Computed values

HfCoSi (P4/nmm), (100) surface, 9.2 Å film by PBEsol → N(E) within ~0.2 eV of EF 0.701 states/eV per atom
B4 Pd1 Pt5 (C2) by BLYP → N(E) within ~0.4 eV of EF 0.155 states/eV per atom
Ti4Ru3 (R-3) by PET-OMat-S (machine-learned potential) → E_form -0.63 eV per atom
TaV2Ge6 (C222), (001) surface, 13.2 Å film by HSE06 → N(E) within ~0.2 eV of EF 0.270 states/eV per atom, spin polarization near the Fermi level -24.61 %, maximum site-projected spin moment 2.250 μB
(1 1 1) Bi1 Cs2 F6 surface (Fm-3m), 10.7 Å film by r²SCAN+SOC → vacuum work function 5.55 eV
C6 Si4 Ta1 Ti1 (P3m1), V_C⁰ defect (site 4 of 6), 48-atom cell by PBEsol → N(E) within ~0.4 eV of EF 0.225 states/eV per atom
Cl6 Ir1 Mg1 Rb1 (P312) by PBEsol → volume 27.8 Å³/atom
Al1 La1 Pt1 Si2 (I4mm) by PBEsol → volume 18.7 Å³/atom